According to PET-OMat-S (machine-learned potential), Ga5In2As2Sb5 (Cm) (biaxially strained by +1% in the (100) plane) has a volume of 30 Å³/atom. According to SCAN, tetragonal Ruddlesden-Popper Hf2Sr3O7 has a mean electron mass of 0.50 m_e. According to HSE06@PBE, a sheet of InBiSe2Te (remark: doubtful) has an ionization energy of 6.0 eV. According to DFT-PBEsol, Nb2MoVO8 (Pm) (+2% uniaxial strain along [100], other dimensions held) has a mean distance to the nearest neighbour of 1.981 Å, a shortest distance from Nb to its first shell of neighbours of 1.955 Å and a longest distance from Nb to its first shell of neighbours of 2.102 Å. According to DFT-PBE, Hf4CN3 (R-3m) has an energy of formation of -1.7 eV/atom. According to revPBE, Ti2CN (P4/mmm) has a volume of 10 Å³/atom. At the MACE-MPA-0 (machine-learned potential) level, γ-TeO2 (biaxially strained by -0.75% in the (001) plane) shows an energy relative to the unstrained cell of 0.292 meV/atom and a mean in-plane stress, positive in tension of -0.371 GPa. According to DFT-PBE, TiZrPbSrO6 (Pmm2) (+3% [001] uniaxial strain) has a lattice constant a of 5.642 Å, a lattice constant b of 5.665 Å, a lattice constant c of 4.417 Å, a density of 6.233 g/cm³, a mean distance to the nearest neighbour of 2.058 Å and a shortest distance from Zr to its first shell of neighbours of 1.994 Å. According to PBEsol0, Cd2HgS2Se (P3m1) ([0001], [11-20] shear strain component = +4.5%) has a calculated smallest direct gap of 1.503 eV. At the DFT (LDA) level, ordered TiSi0.5Ge0.5 (Pmmm) shows a density of states within about 0.2 eV of the Fermi level of 0.566 states/eV per atom and a mean Fermi velocity of 3.921 10⁵ m/s. At the DFT (LDA) level, Zr2Hf2C3N (R3m) (+2% [0001] uniaxial strain) shows a volume of 12 Å³/atom. According to PBE+D3, Cd2SeTe (P-4m2) (remark: doubtful: it includes the strain energy of another functional's geometry) has an energy relative to the Pmc21 structure of 0.69 meV/atom.